First-principles data

Compound & Space group & System & Theory & Theoretical bandgap energy [eV] & experiment \\
\hline
Al$_3$NiRu$_2$ & No. 65 & -0.75% isotropic strain within the (001) plane & DFT (LDA) & 0.0 & - \\
zinc-blende silicon carbide & - & +2% isotropic strain within the (001) plane & GW (G0W0 from PBEsol) & 1.9 & unstrained SiC (3C, F-43m): band gap = 2.39 eV \\
K2Br3 & R-3c & - & HSEsol & 0.0 & - \\
N$_7$Sc$_5$Y$_2$ & No. 166 & - & DFT-r2SCAN & 0.4 & - \\
orthorhombic palladium monosilicide & - & under 1.5 GPa & DFT-PBE & 0.0 & PdSi (B31, Pnma) at ambient pressure: band gap = 0 eV (a metal, no gap) \\
Sn3Si7C2 & P3m1 & at 6 GPa & DFT-PBEsol & 0.0 & - \\
WReSSe3 & - & sheet, +3% biaxial strain in its plane & DFT-PBE & 0.0 & - \\
NiRu$_3$Si$_8$ & No. 47 & lattice fixed to that of Co$_3$NiSi$_8$ & DFT-PBEsol & 0.0 & - \\